First-principles data

r²SCAN+rVV10 run on LaB2C2 in P4/mbm finished: calculated band gap = 0.00 eV
derived from a calculation of effective masses (r²SCAN on HSE06+D3's structure, without spin-orbit coupling) run on CuSi2P3 in Cmc2_1 finished: e–h directional contrast at the r²SCAN level = 2.6
anisotropic Eliashberg theory in PBEsol run on ScTiN2 in R-3m finished: superconducting transition temperature from anisotropic Eliashberg theory = 1.4 K
DFT-r2SCAN run on LiHgB3O6 in P21/c finished: magnetic moment = 0.00 Bohr magnetons per atom